First-principles data

Formula  Space group  System  Theory  Result
SnZn2S3  P3m1  -  PBEsol  cell volume per atom 22.7 Å³/atom
HfZr2TiO8  P-42m  at 7.5 GPa  PBE  theoretical electronic band gap 3.45 eV